Computed values

[r²SCAN+rVV10] Mo(110) (clean surface), inhibitor layer of 1-hexene (bound by BuCHCH2 → BuCHCH2*), supercell area 1.54 nm², surface density 0.7 molecules per nm² (remark: another form of the layer is likelier): ⟨d(C–Mo)⟩ for bonds to the surface = 2.39 angstrom, Bader charge of the largest adsorbed moiety of a molecule, averaged over the molecules = -0.86 e, inhibitor-induced change in the dipole moment of the cell, relative to the uninhibited surface, positive if its positive end points away from the surface = 0.52 e Å